Nb2TaSr4LiO12 (#139) was studied in MACE-MPA-0 (machine-learned potential) (remark: doubtful: the cell and its end members may not have kept one structure), where its ΔE_mix vs. Im-3m LiSr4Ta3O12 and Im-3m LiSr4Nb3O12 equals -0.380 meV/atom.